Computed values

| formula | symmetry | functional | result | measured |
|---|---|---|---|---|
| Cs2MgTiTe4 | C2/c | r2SCAN+rVV10 | density 4.26 g/cm³; energy above competing phases 50 meV/atom; cohesive energy 3.38 eV/atom | - |
| BP7O10N6 | P1 | DFT (r2SCAN) | density 2.71 g/cm³; energy above competing phases 14 meV/atom; cohesive energy 5.19 eV/atom | - |
| La2SiO | P4/nmm | DFT (r2SCAN) | density 5.45 g/cm³; energy above competing phases 76 meV/atom; cohesive energy 5.75 eV/atom; states at Fermi level 0.26 per eV per atom | - |
| ZrMo6S8 | P-1 | DFT (r2SCAN) | density 5.52 g/cm³; energy above competing phases -20 meV/atom; cohesive energy 5.17 eV/atom | - |
| Pb2CrOsO6 | R-3 | r2SCAN+U | density 10.26 g/cm³; energy above competing phases 56 meV/atom | - |
| L10 NiPd | P4/mmm | DFT (r2SCAN) | density 10.63 g/cm³; energy above competing phases 50 meV/atom; cohesive energy 4.34 eV/atom; states at Fermi level 1.29 per eV per atom | - |
| NaSr2MgRe2O9 | P4/mmm | DFT (r2SCAN) | density 6.75 g/cm³; energy above competing phases 107 meV/atom; cohesive energy 5.47 eV/atom; states at Fermi level 0.21 per eV per atom | - |
| B1 CrN | - | DFT (r2SCAN) | density 6.17 g/cm³; energy above competing phases -315 meV/atom; cohesive energy 5.00 eV/atom | density = 6.14 g/cm³ (cubic, theoretical density), cohesive energy = 5.15 eV per atom (rock-salt) |
| VO2 | Pbcn | DFT (r2SCAN) | density 4.70 g/cm³; energy above competing phases 14 meV/atom; cohesive energy 6.07 eV/atom; states at Fermi level 0.29 per eV per atom | VO2 (P21/c): density = 4.65 g/cm³ (specific gravity), cohesive energy = 5.96 eV per atom (heats of formation) |
| Co3GeSi5 | P3m1 | DFT (PBEsol) | density 5.62 g/cm³; states at Fermi level 0.34 per eV per atom | - |
| Fe8NiPd3 | P4/mmm | DFT (r2SCAN) | density 8.91 g/cm³; energy above competing phases 73 meV/atom; cohesive energy 4.54 eV/atom; states at Fermi level 0.82 per eV per atom | - |
| TlBa2BiAsF5 | P3m1 | rev-vdW-DF2 | density 5.96 g/cm³; energy above competing phases 81 meV/atom | - |
| VIrB | Pnma | DFT (PBEsol) | density 12.67 g/cm³; energy above competing phases 205 meV/atom; states at Fermi level 0.73 per eV per atom | - |
| TiSiS | P4/nmm | DFT (r2SCAN) | density 4.02 g/cm³; energy above competing phases 40 meV/atom; cohesive energy 5.17 eV/atom; states at Fermi level 0.22 per eV per atom | - |
| (NH4)2SiF6 | I4/m | rev-vdW-DF2 | density 2.07 g/cm³; energy above competing phases -37 meV/atom | (NH4)2SiF6 (cryptohalite, Fm-3m): density = 2.011 g/cm³ (synthetic) |
| NdSbSe | Pnma | r2SCAN+rVV10 | density 6.96 g/cm³; energy above competing phases 120 meV/atom | - |
| TaMo2S6 | Cmcm | DFT (r2SCAN) | density 5.42 g/cm³; energy above competing phases 11 meV/atom; cohesive energy 5.15 eV/atom; states at Fermi level 0.37 per eV per atom | - |
| MgZn2P2 | P-3m1 | r2SCAN+rVV10 | density 4.21 g/cm³; energy above competing phases -36 meV/atom; cohesive energy 2.94 eV/atom | - |
| SmLuO2(O2) | Cm | DFT (r2SCAN) | density 8.29 g/cm³; energy above competing phases 34 meV/atom | - |
| OsMo2Te4 | P-1 | r2SCAN+rVV10 | density 8.36 g/cm³; energy above competing phases -21 meV/atom; cohesive energy 4.66 eV/atom | - |
| Cs2GaSb2 | Pnma | r2SCAN+rVV10 | density 4.60 g/cm³; energy above competing phases -63 meV/atom; cohesive energy 2.62 eV/atom | - |
| SnGeSeS | R3m | r2SCAN+rVV10 | density 5.05 g/cm³; energy above competing phases 57 meV/atom; cohesive energy 3.66 eV/atom | - |
| Ba5Pd4Cu4 | R-3m | r2SCAN+rVV10 | density 6.24 g/cm³; energy above competing phases 51 meV/atom; cohesive energy 3.80 eV/atom; states at Fermi level 0.45 per eV per atom | - |
| Hf3O3N2 | Cmcm | DFT (r2SCAN) | density 9.10 g/cm³; energy above competing phases 25 meV/atom; cohesive energy 7.61 eV/atom | - |